First-principles data

[r2SCAN+rVV10] Sn4As3 (space group R-3m, rhombohedral): band centre from the Fermi level (filled shells, As 4p) = -3.31 eV
[r2SCAN+U] Ba3CaPu2O9 (space group P321, trigonal): calculated least direct gap = 1.91 eV, calculated band gap with spin-orbit coupling = 1.92 eV